{"compound": "(110) SiN2 surface", "space_group": "#205", "system": "6.3 Å slab", "method": "WC", "conduction band minimum below the vacuum level [eV]": 4.9}
{"compound": "Cs2HgF4", "space_group": "I4/mmm", "system": "(001) surface, 7.1 Å film", "method": "N12-SX", "conduction band minimum below the vacuum level [eV]": 1.9}
{"compound": "(001) cadmium hexafluorozirconate surface", "space_group": "#225", "system": "16.9 Å slab", "method": "r2SCAN+rVV10", "conduction band minimum below the vacuum level [eV]": 3.8}
{"compound": "(11-20) Cd2ZnS2Te surface", "space_group": "#156", "system": "8.3 Å slab", "method": "vdW-DF2", "conduction band minimum below the vacuum level [eV]": 4.6}
{"compound": "NiSeS", "space_group": "P213", "system": "(001) surface, 5.7 Å film", "method": "GGA-PBEsol", "conduction band minimum below the vacuum level [eV]": 5.0}
{"compound": "ordered InGaS1.5Te1.5", "system": "two-dimensional crystal", "method": "SCAN+rVV10", "remark": "doubtful", "conduction band minimum below the vacuum level [eV]": 4.8}
{"compound": "ScTlGeCl6", "space_group": "P312", "system": "(11-20) surface, 6.7 Å film", "method": "HSEsol", "conduction band minimum below the vacuum level [eV]": 3.1}
{"compound": "MgHg2ZnS4", "space_group": "R3m", "system": "(11-20) surface, 4.0 Å film", "method": "AM05", "conduction band minimum below the vacuum level [eV]": 3.3}
{"compound": "(10-11) lutetium oxide surface", "space_group": "#167", "system": "9.2 Å slab", "method": "N12", "conduction band minimum below the vacuum level [eV]": 2.0, "observed": "Lu2O3 (Ia-3): electron affinity 2 eV"}
{"compound": "TlCdSbBr6", "space_group": "P312", "system": "(11-20) surface, 3.6 Å film", "method": "rev-vdW-DF2", "conduction band minimum below the vacuum level [eV]": 4.4}
{"compound": "(100) hafnium oxide surface", "space_group": "#31", "system": "8.5 Å slab", "method": "LDA", "conduction band minimum below the vacuum level [eV]": 2.6, "observed": "HfO2 (phase not stated): electron affinity 2.5 eV"}
{"compound": "Rb2CaZn2S4", "space_group": "C2/m", "system": "(010) surface, 7.9 Å film", "method": "GGA-PBEsol", "conduction band minimum below the vacuum level [eV]": 2.6}
{"compound": "ordered Zr0.75Ti0.25S2", "space_group": "#166", "system": "two-dimensional crystal, 1-layer slab", "method": "HSE06+D3", "conduction band minimum below the vacuum level [eV]": 5.4}
{"compound": "(010) Ag3BrI2 surface", "space_group": "#44", "system": "20.2 Å slab", "method": "r2SCAN+SOC", "conduction band minimum below the vacuum level [eV]": 4.2}
{"compound": "orthorhombic silicon diarsenide", "system": "two-dimensional crystal, 1-layer slab", "method": "LDA", "conduction band minimum below the vacuum level [eV]": 3.9}
{"compound": "(100) Cs2ZrCl4Br2 surface", "space_group": "#12", "system": "12.8 Å slab", "method": "GGA-PBEsol", "conduction band minimum below the vacuum level [eV]": 2.9}